Computed values

| crystal | case | method | quadrupole coupling eQVzz/h of ⁴³Ca [MHz] | field-gradient asymmetry η | net spin on the atom (in its Voronoi cell) [electrons] | net s spin on the atom (in its PAW sphere) [electrons] | net p spin on the atom (in its PAW sphere) [electrons] | net d spin on the atom (in its PAW sphere) [electrons] |
|---|---|---|---|---|---|---|---|---|
| aluminum nitride | Ca<sub>Al</sub>–Ca<sub>Al</sub> center, charge 0, spin 1, about C1 symmetry, nucleus: Ca with 4 N at 2.18 to 2.25 Å, part of the defect, 2.21 Å from the atom with the most spin | hybrid DFT (HSE06) | -3.30 | 0.62 | 0.046 | 0.005 | 0.013 | 0.030 |